Calculated properties

SiMeCl3 adsorbed on α-cristobalite SiO2(101) with 2.4 OSiMe3 and 2.4 OH per nm², 0.61 intact molecules per nm²; RPBE-D3//r²SCAN+rVV10 (remark: not checked against measurements; one of several forms of this termination); adsorption energy (negative if bound) -0.42 eV
amorphous InGaZnO4 quenched at 270 K/ps, O atom (bonded to 1 In, 1 Ga and 1 Zn; 3.10 Å from the defect) at interstitial H (charge -1; as H on metal; nearest metals In at 1.8 Å, Zn at 2.0 Å, Zn at 2.5 Å, Ga at 3.2 Å and Zn at 3.2 Å); DFT (r2SCAN) (remark: such values missed their lab check; a learned potential made the glass; usually not the lowest form at this charge; includes a lasting rearrangement of the glass); nuclear quadrupole coupling constant C_Q of ¹⁷O 4.95 MHz; quadrupolar asymmetry parameter ηQ 0.53